Calculated properties

Within DFT-PBE, Fe2CoNi (space group Pmmm) (remark: doubtful: it includes the strain energy of another functional's geometry) is found to have a formation energy of 0.00 eV per atom.

YSc₄N₅ (space group C2/m) was studied in DFT-PBE, where its formation energy equals -1.82 eV per atom.

Within DFT (r2SCAN), TiIrSi₂ (space group Pmn2₁) (remark: doubtful: it includes the strain energy of another functional's geometry) is found to have a formation energy of -0.61 eV per atom.

K₂Pb₃P (space group R3̄m) was studied in DFT (r2SCAN), where its formation energy equals -0.20 eV per atom.

CdInGaSe₄ (space group I4̄) was studied in DFT-PBE, where its formation energy equals -0.61 eV per atom.

SnPbZrTiO₆ (space group Pmm2) was studied in SevenNet-0 (machine-learned potential), where its formation energy equals -2.40 eV per atom.

RuCuAl₄ (space group I422) was studied in DFT (LDA) (remark: doubtful: it includes the strain energy of another functional's geometry), where its formation energy equals -0.31 eV per atom.

BiSb₅Te₉ (space group Cm) was studied in r²SCAN+D3(BJ)-ATM (remark: doubtful: it includes the strain energy of another functional's geometry), where its formation energy equals -0.15 eV per atom.